DFT results

Q: What does rev-vdW-DF2//r2SCAN+rVV10 give for the reaction [C4H9S]* + AlMe3 → Me* + [C4H9S]AlMe2 (AlMe3 = trimethylaluminium) at a full inhibitor layer of butanethiol (bound by BuSH → C4H9S* + ½ H2; 6.1 per nm²), less one molecule per cell, on clean Cu(111) (1.48 nm² cell) (remark: not checked against measurements)?
A: The TS energy relative to separated reactants is 0.88 eV, the barrier height measured from the adsorbed state is 1.20 eV, the reaction energy from the separated reactants to the adsorbed products is 0.29 eV and the overall energy change of reaction from isolated reactants to isolated products is 0.81 eV.